Simulation summary

Formula  Case  Functional  Remark  Result
Rh–acac bond scission in Rh(acac)(CO)$_{2}$* yielding Rh(CO)$_{2}$* + acac* on Rh(211) precovered by 4.5 Si per nm²  1.78 nm² cell, acac: acetylacetonate  harmonic transition-state theory on r2SCAN+rVV10//rev-vdW-DF2  the same calculation in rev-vdW-DF2 missed its lab check on clean surfaces' barriers; the saddle has no imaginary mode on a rigid slab; an earlier saddle may be higher; the slab's lower magnetic state isn't used; may be too fast, as any rise to the separated fragments isn't counted  log10 of the forward rate constant in s⁻¹ at 200 °C 3.0; log10 of the forward rate constant in s⁻¹ at 300 °C 4.7; log10 of the forward rate constant in s⁻¹ at 400 °C 5.8; log10 of the fraction of gas-phase collisions with the surface that lead to reaction at 300 °C 0.0
the reaction Ir(MeCp)(cod)* → Ir(MeCp)* + cod* on Ir(211) precovered with 5.5 H per nm²  1.82 nm² cell, cod: 1,5-cyclooctadiene  harmonic transition-state theory on rev-vdW-DF2  this method missed its lab check on clean surfaces' barriers; an adsorbate's ring lies on the surface, and has nearly left its metal; the barrier may be far too high, as the path may not begin at the reactant's lowest pose; a lower path may have been missed; may be too fast, as any rise to the separated fragments isn't counted  log10 of the forward rate constant in s⁻¹ at 200 °C 4.7; log10 of the forward rate constant in s⁻¹ at 300 °C 6.1; log10 of the forward rate constant in s⁻¹ at 400 °C 7.1